Computed values

Calculations on PbGeP2 (I-42d) with LDA (remark: doubtful: it includes the strain energy of another functional's geometry) yield an energy of formation of 0.12 eV/atom.

With MACE-MPA-0 (machine-learned potential), we obtain for Zn3SSe2 (I-4m2) (remark: without LO-TO splitting) a top optical phonon of 276 cm-1.

With PBEsol, we obtain for Sn2CdSeTe2 (P3m1) (remark: without LO-TO splitting) a top optical phonon of 140 cm-1.

Calculations on FePd3Ni3Al (P-4m2) with SCAN yield a net moment of 0.74 μB/atom.

Calculations on TaNbO5 (I4mm) with HSE06@PBE yield a calculated smallest direct gap of 3.170 eV.

Calculations on LaSi2NbO8 (I-4m2) (+2.4% biaxial strain in the (100) plane, other dimensions held) with HSE06@PBE yield a calculated band gap of 4.03 eV.

Calculations on Ge3SiO8 (Cmmm) (+1.5% biaxial strain in the (100) plane, other dimensions held) with AM05 yield a mean electron mass of 0.22 m_e.

Calculations on ZrNbSi4 (Amm2) with revPBE yield an energy of formation of -0.50 eV/atom.

With HSE06@PBE, we obtain for ordered Ge1.5Si1.5N4 (R-3m) (-2.4% uniaxial strain along [0001]) a calculated smallest direct gap of 3.962 eV.

With PBE+U, we obtain for K5Fe2VO6 (I-42d) a volume of 19.1 Å³/atom.

Calculations on AuInSTe (I212121) with PBEsol yield a volume of 27.8 Å³/atom.

With EAM (force field), we obtain for Co2PdNi (Pmmm) a lowest optical phonon at the zone centre (negative if imaginary) of 115.1 cm⁻¹.

Calculations on ordered Ga0.25In0.25Al0.5N (P4/mmm) (at 4 GPa) with PBE+D3 (remark: doubtful) yield a hole mass (harmonic mean over directions) of 0.446 m_e.

With PBEsol, we obtain for La3FeAl2O9 (P4/mmm) (+0.8% biaxial strain in the (001) plane) a strain normal to the (001) plane of -0.561 %.

With PBEsol, we obtain for Zr2Au3In3 (Amm2) a density of 11.86 g/cm³, a mean distance to the nearest neighbour of 2.911 Å, a lattice constant a of 4.810 Å, a lattice constant b of 6.239 Å, a lattice constant c of 10.44 Å and a mean distance from the Zr site to its 12 nearest neighbours of 3.026 Å.

Calculations on Nb2WCN2 (P3m1) with PBEsol yield a calculated band gap of 0.00 eV.

With GW (G₀W₀@PBE), we obtain for GeBi4Te7 (P-3m1) (+3% biaxial strain in the (0001) plane) (remark: doubtful: the step to a band edge, which was taken from another method's bands, may not hold here) a calculated smallest direct gap of 0.452 eV. Measurements on unstrained GeBi4Te7 (P-3m1) find a band gap of 0.21 eV (electrical resistivity).

Calculations on Ga3P2As (P-4m2) (+2.25% uniaxial strain along [100], other dimensions held) with PBEsol yield a mean distance to the nearest neighbour of 2.392 Å, a shortest distance from Ga to its first shell of neighbours of 2.374 Å and a longest distance from Ga to its first shell of neighbours of 2.453 Å.

With LAK, we obtain for InAlO3 (R3c) a volume of 10.4 Å³/atom.

Calculations on Mg4GaSb (R-3m) with PBEsol yield a density of 3.337 g/cm³, a mean distance to the nearest neighbour of 2.736 Å, a lattice constant a of 4.625 Å, a lattice constant c of 23.26 Å and a mean distance from the Ga site to its 8 nearest neighbours of 2.740 Å.

Calculations on 15R-ZnS (R3m) (at 3 GPa) with BLYP+U yield a calculated band gap of 2.96 eV. In experiments on ZnS (sphalerite, F-43m) at ambient pressure, the band gap is 3.6 eV (at Γ).

Calculations on YSc2Ga2N5 (Immm) with rev-vdW-DF2 yield a hole mass (harmonic mean over directions) of 0.410 m_e.

With PBEsol, we obtain for B1 PbSe (at 1 GPa) (remark: doubtful: the gap is so narrow that the bands may be inverted) a mean electron mass of 0.10 m_e. As measured, PbSe (Fm-3m) at ambient pressure has an electron mass of 0.07 m_e (300 K).

Calculations on Bi4Se3 (R-3m) with PET-OMat-S (machine-learned potential) yield an energy of formation of -0.25 eV/atom.